DFT results

compound; symmetry; method; B_0 [GPa]
LiBaBiCl6; P312, trigonal; PBEsol; 24